crystal	space group	system	theory	remark	result
PSF3	#31	at 2 GPa	DFT-LDA	-	computed smallest direct gap 4.436 eV
ordered CdS0.6Te0.4	#44	+1.5% (010) biaxial strain, out-of-plane dimension fixed	HSE	-	computed smallest direct gap 1.094 eV; energy relative to the unstrained cell 4.116 meV/atom; mean in-plane stress, positive in tension 1.565 GPa
GaAl2P3	#156	-	HSE	-	computed smallest direct gap 2.946 eV
LaSeCl	#59	same cell size and shape as YSeCl	DD-r2SCANH	-	computed smallest direct gap 3.206 eV
SrHfP2O8	#164	-	BEEF-vdW	-	computed smallest direct gap 4.510 eV
Ca2Al3GaB4O14	#146	-	v2-sregTM	-	computed smallest direct gap 4.623 eV
PtN2	Pa-3	+1.6% biaxial strain in the (001) plane	WC	-	computed smallest direct gap 1.520 eV
PbCu2TiS4	#23	at 3 GPa	r²SCAN	-	computed smallest direct gap 0.366 eV
Cu2CaSiSSe3	#8	-	HSE	-	computed smallest direct gap 2.647 eV
LiZrRhSi	F-43m	-	r2SCAN-L	-	computed smallest direct gap 1.978 eV
Ag2MgSnS4	#121	-	M11	-	computed smallest direct gap 6.251 eV
C12Cl8AuN5O3	#5	-	mTASK	-	computed smallest direct gap 1.475 eV
ZrS2	-	isolated sheet, same cell size and shape as SnS2	HSE06@PBE	-	computed smallest direct gap 2.890 eV
Ca2FeCuO4	#12	at 4.5 GPa	HSE	doubtful	computed smallest direct gap 1.478 eV; largest spin moment on one atom 3.510 μB
AgInTeS	#24	-	mBJ	-	computed smallest direct gap 1.213 eV
C6H18N8O6S2	#2	-3.6% (001) biaxial strain, out-of-plane dimension fixed	HSE06+D3	-	computed smallest direct gap 4.151 eV; energy relative to the unstrained cell 5.339 meV/atom; mean in-plane stress, positive in tension -2.280 GPa